DFT results

compound; space group; case; theory; result
1T-HfS2; P-3m1; sheet, 3 layers; rVV10; conduction band minimum below the vacuum level 5.3 eV
LiOH (lithium hydroxide); -; sheet; DFT-PBE; "a-axis lattice constant 3.571 Å; z_max − z_min of the atomic positions 3.622 Å"
GaAl2P3; C222; -; DFT-PBEsol; "a-axis lattice constant 5.462 Å; b lattice parameter 16.38 Å; lattice parameter c 5.461 Å"
TiWMoNi; F-43m; (110) surface, 8.7 Å film; DFT-PBE; surface energy σ 2.3 J/m2